Ba2SrB18 (space group P4/mmm, No. 123); r²SCAN; real part of the dielectric function at 633 nm 12; imaginary part of the dielectric constant at a wavelength of 633 nm 1.5